First-principles data

* V_N + H near the SiO<sub>2</sub>/GaN(1-100) interface, 0.5 Å into the GaN from interface 1: r²SCAN (remark: one site in one model; the defect moves or rebonds away from this site; includes a wider rearrangement of the stack; the passivant doesn't stay bonded at the defect; its depth differs with its charge; not checked against measurements) H binding energy (positive if bound) relative to interstitial H 5.7 Å into GaN, Fermi level at the GaN VBM -0.01 eV